First-principles data

KGaPo$_{2}$ (I4/mcm, tetragonal) by WC (remark: doubtful: it includes the strain energy of another functional's geometry) → formation enthalpy -0.5 eV/atom
ordered In$_{0.5}$Ga$_{0.5}$N(010) slab (Pmc2$_{1}$, orthorhombic), 11.6 Å film by PBEsol → surface formation energy 1.5 J m⁻²
PtNi$_{2}$(001) slab (I4$_{1}$/amd, tetragonal), 11.0 Å film by PBEsol → vacuum work function 5.4 eV
Ca$_{3}$Zn$_{2}$Ge$_{4}$ (C2/m, monoclinic) by HISS → calculated band-gap energy 0.0 eV
La$_{3}$Bi$_{2}$Se(10$\bar{1}$0) slab (P$\bar{3}$m1, trigonal), 7.8 Å film by HSE03 → calculated band-gap energy 0.0 eV
Pd5Ag2Au (Cmmm) by EAM (force field) → Hill shear modulus 40.60 GPa, VRH Young's modulus 112.7 GPa, frequency of the highest optical mode at Γ in the computed cell 196.5 cm^-1, E$_{mix}$ (ref. Pd$_{5}$Ag$_{3}$ and Pd$_{5}$Au$_{3}$, both Cmmm) 1.683 meV/atom, ν (Hill average) 0.388, isotropic aggregate V$_{P}$ 4.180 km/s
TiNbGaC (P$\bar{6}$m2, hexagonal), Ta at the Nb position (Ta$_\text{Nb}$), 1 in 8 by r2SCAN+SOC → near-Fermi-level density of states (DOS, window half-width ≈ 0.4 eV) 0.311 states/eV per atom
MgIrCu2 (P4/mmm), neutral O interstitial, 32-atom cell, from the pure elements by r2SCAN → formation energy E$_{f}$ -0.7 eV
Hf4RhCu (P4/mmm), neutral Rh-on-Hf antisite (next to 9 Hf and 4 Rh), 24-atom cell, from the pure elements by HSE06 (remark: doubtful: it includes the strain energy of another functional's geometry) → formation energy E$_{f}$ 0.0 eV
Ti$_{3}$VCN$_{3}$(11$\bar{2}$0) slab (R3m, rhombohedral), 4.4 Å film by HSE06 → vacuum work function 3.4 eV
ordered PbCdSn$_{2}$Te$_{3.5}$S$_{0.5}$ (Cm, monoclinic) by PET-OMat-S (machine-learned potential) → Hill shear modulus 11.96 GPa, VRH Young's modulus 30.61 GPa, frequency of the highest optical mode at Γ in the computed cell 209.3 cm^-1, E$_{mix}$ (ref. PbCdSn$_{2}$Te$_{4}$ and PbCdSn$_{2}$S$_{4}$, both Imma) 4.247 meV/atom, ν (Hill average) 0.280, isotropic aggregate V$_{P}$ 2.460 km/s
Nb5Te4 (I4/m), Er substituting for Nb (12-fold site), 20% Er by r2SCAN → near-Fermi-level density of states (DOS, window half-width ≈ 0.4 eV) 0.692 states/eV per atom, electron spin polarization in an energy window around E$_{F}$ -34.60 %, net spin magnetic moment per cell 2.826 μ_B, maximum local spin moment 2.892 μ_B
K5AuCl4 (C2/m), (100) surface, 12.9 Å film by PBEsol → surface formation energy 0.3 J m⁻²
RhPt$_{3}$Al$_{4}$ (R3, rhombohedral), Pb at the Al position (Pb$_\text{Al}$) (next to 6 Al, 5 Pt and 2 Rh), 1 in 16 by vdW-DF-cx → near-Fermi-level density of states (DOS, window half-width ≈ 0.4 eV) 0.396 states/eV per atom
Ti3Ru2Cu (P4/mmm) by vdW-DF3-opt2 (remark: doubtful: it includes the strain energy of another functional's geometry) → formation enthalpy -0.5 eV/atom
Zr$_{2}$AgSe$_{4}$ (I4$_{1}$/amd, tetragonal) by r2SCAN → near-Fermi-level density of states (DOS, window half-width ≈ 0.4 eV) 0.436 states/eV per atom
ordered Sr$_{0.5}$Ca$_{0.5}$Y$_{2}$S$_{4}$ (R3m, rhombohedral), neutral Y monovacancy (V$_\text{Y}$) (4-fold site), 28-atom cell, from the pure elements by r2SCAN (remark: doubtful: the cells may differ in a second way, such as a distortion that only some of them made, so their differences needn't come from the stated change) → formation energy E$_{f}$ 8.2 eV
Mn$_{2}$Fe$_{3}$Ni$_{5}$ (P2/m, monoclinic), neutral Mn monovacancy (V$_\text{Mn}$), 30-atom cell, from the pure elements by MACE-MPA-0 (machine-learned potential) → formation energy E$_{f}$ 1.3 eV
Mn2CoSb (F-43m), (110) surface, 4.2 Å film by SCAN+rVV10 (remark: doubtful: it includes the strain energy of another functional's geometry) → surface formation energy 1.1 J m⁻²
CuAu-ordered copper indium sulfide, Mn at the Cu position (Mn$_\text{Cu}$), 1 in 8 by HSE06 (remark: doubtful: it includes the strain energy of another functional's geometry) → substitutional energy 0.1 eV
ordered SnSi$_{1.5}$Ge$_{1.5}$C(100) slab (I$\bar{4}$m2, tetragonal), 3.7 Å film by r2SCAN (remark: doubtful: it includes the strain energy of another functional's geometry) → surface formation energy 0.9 J m⁻²
Si$_{4}$C$_{3}$Ge (Pmm2, orthorhombic), P at the C position (P$_\text{C}$) (site 2 of 2), 1 in 12 by r2SCAN → near-Fermi-level density of states (DOS, window half-width ≈ 0.4 eV) 0.139 states/eV per atom
copper metavanadate(110) slab (P$\bar{1}$, triclinic), 6.4 Å film by WC → electron affinity (EA) 6.8 eV
ZnHfN2 (P3m1), (11-20) surface, 4.8 Å film by vdW-DF2 → ionisation energy 4.2 eV